{"formula": "indium vacancy with 3 incorporated hydrogen atoms near the interface of amorphous HfO2 on amorphous In2O3", "case": "3.0 Å from interface 1 on the amorphous In2O3 side", "xc": "TASK", "remark": "one site in one model; one charge is only metastable; the glass itself may hold the carrier; includes a wider rearrangement of the stack; the same calculation in HSE06 missed its lab check", "+4/+3 trap level above the valence band edge of amorphous In2O3 [eV]": -0.34}